Simulation summary

Formula; Symmetry; Case; Method; Result
trigonal K4Zr5O12; P-3m1, No. 164; -; HSE06; calculated VBM–CBM gap 4.74 eV
orthorhombic Zr7In3N2; Cmmm, No. 65; neutral vacant In site; PBEsol; change in net magnetic moment per vacancy 0.00 Bohr magnetons
SbBO3; C2/c; -; r²SCAN+rVV10; ΔEf -1.94 eV atom⁻¹
hexagonal Sr2NiGe3; P6/mmm, No. 191; (10-11) slab, no spin; r²SCAN; work function 2.75 eV
rhombohedral Ti2Ta2In; R-3m, No. 166; -; r²SCAN; mean atomic volume 18.2 Å³/atom